DFT results

compound, symmetry, system, theory, remark, total magnetic moment per atom [Bohr magnetons per atom]
Fe5Pt5Pd2, -, "(100) film, about 12 Å thick (on the ordered crystal's own axes)", PBEsol, -, 1.44
RuPrSi₂, #11, -, PBEsol, -, 0.52
Mo₂UO₆, #12, -, PBEsol, -, 0.20
Ni₃CoFe(100), #107, 3.7 Å thick film, PBEsol, -, 1.36
NiPtFe₂(100), #139, 3.6 Å thick film, PBEsol+SOC, -, 1.81
IrTiHf₂O₈(100), #35, 10.0 Å thick film, HSE06, -, 0.08
NaFeF3, Pnma, -, PBEsol, -, 0.80
Rb2NaCrF6, Fm-3m, "(110) surface, 11.9 Å film", r²SCAN+rVV10, -, 0.30
NiF₃, #148, -, vdW-DF, -, 0.25
Sn₃V₂S₁₀, #12, "two-dimensional crystal, 2-layer", HSE03, -, 0.13
ZnRhFeTa(110), #216, 6.4 Å thick film, PBEsol, doubtful, 0.19
Co₃Ca₂O₅, #65, -, r2SCAN, -, 0.63